Simulation summary

LaBO3 (Pnma), at 6 GPa by r²SCAN (remark: without LO-TO splitting) → highest optical phonon frequency at Γ 1402 cm⁻¹